Crystal  Symmetry  System  Method  Calculated band gap [eV]
Ca$_{2}$Pd$_{2}$Ge  No. 15  (100) slab, thickness t = 9.4 Å  HSE06  0.00